DFT results

[r2SCAN, of the electrons alone, at long wavelengths] NaGaTe2 (space group Pna21): birefringence = 0.029, refractive index = 2.450
[r²SCAN] rhombohedral TlPb2LaSnSe5 (space group R3m), (0001)-oriented surface: surface energy = 0.2 J/m2
[r²SCAN] hexagonal HoNbB4 (space group P6/mmm): formation energy = -0.8 eV/atom
[r2SCAN+U+rVV10] cubic CuTaCOF6 (space group P213), (201)-oriented surface (remark: perhaps lowered by a distortion): surface energy = 0.1 J/m2